{"compound": "CoCu", "space_group": "Pm-3m", "system": "on the lattice of CoPd", "method": "PBEsol", "D(E) averaged from about 0.2 eV below to about 0.2 eV above E_F [states/eV per atom]": 1.214, "avg. Fermi velocity v_F [10⁵ m/s]": 2.646, "spin polarization P close to the Fermi level [%]": -72.46, "highest spin magnetic moment among all atomic sites [μ_B]": 1.671}
{"compound": "AlBN2", "space_group": "#156", "system": "uniaxial strain ε = -1% along [11-20]", "method": "PBEsol+D3(BJ)", "atomic volume [A^3/atom]": 8.1}
{"compound": "Gd6Ir7Al16", "space_group": "Fm-3m", "method": "PBE+U", "net magnetization [μB per atom]": 1.51}
{"compound": "Ti2SrBaO6", "space_group": "#8", "system": "-2% isotropic strain within the (001) plane", "method": "PBEsol", "remark": "doubtful", "longest Sr bond length in the first coordination shell [angstrom]": 2.850}
{"compound": "Li5SbO5", "space_group": "#12", "method": "GW (G₀W₀@PBE)", "calculated direct gap E_g,dir [eV]": 5.738}
{"compound": "Ba2SiN2Cl2", "space_group": "C2/m", "system": "on the lattice of Sr2SiN2Cl2", "method": "PBE", "total (electronic + ionic) dielectric constant": 9.7}
{"compound": "ZnCuSrGe2", "space_group": "#119", "system": "+0.75% isotropic strain within the (001) plane", "method": "PBEsol", "remark": "doubtful", "mean in-plane stress σ_∥ (positive = tensile) [GPa]": 1.116}
{"compound": "Sn2CdMgO6", "space_group": "#146", "method": "PBEsol", "calculated direct gap E_g,dir [eV]": 1.570}
{"compound": "rock salt InTe", "method": "PBE+D3(BJ)", "remark": "doubtful", "energy difference ΔE with respect to the P-6m2 phase [meV per atom]": -30.56}
{"compound": "tetragonal BaTiO3", "space_group": "P4mm", "method": "PBE", "electron effective mass [m0]": 0.66, "experiment": "electron mass = 6.5 m_e"}
{"compound": "SrZrO3", "space_group": "Pnma", "system": "+2.25% biaxial strain in the (001) plane, other dimensions held", "method": "PBEsol", "calculated electronic band gap [eV]": 3.59}
{"compound": "Nb2Ta3C5", "space_group": "#8", "system": "uniaxial strain ε = +1.5% along [001]", "method": "PBEsol", "length of lattice vector a [angstrom]": 12.50, "length of lattice vector b [angstrom]": 3.020, "cell length c [angstrom]": 6.054, "crystallographic density D_x [g/cm^3]": 11.50, "average nearest-neighbor distance [angstrom]": 2.240, "smallest first-neighbour distance of tantalum [angstrom]": 2.230}
{"compound": "Ga2In2N3As", "space_group": "#6", "system": "uniaxial ε_[100] = +1.5%, ε_⊥ = 0", "method": "HSE06", "remark": "doubtful: the step to a band edge, which was taken from another method's bands, may not hold here", "calculated electronic band gap [eV]": 0.00}
{"compound": "YAgTe2", "space_group": "P-421m", "system": "+2% uniaxial strain along [110]", "method": "PBEsol", "atomic volume [A^3/atom]": 28.4}
{"compound": "B6P3AsSb2", "space_group": "Pm", "method": "SevenNet-0 (machine-learned potential)", "bulk modulus K [GPa]": 127}
{"compound": "TiWTa4C6", "space_group": "#12", "system": "(100)-plane biaxial strain: +2.4%, cell clamped out of plane", "method": "r²SCAN", "D(E) averaged from about 0.4 eV below to about 0.4 eV above E_F [states/eV per atom]": 0.329, "energy difference ΔE with respect to the unstrained lattice [meV per atom]": 28.77, "mean in-plane stress σ_∥ (positive = tensile) [GPa]": 16.97}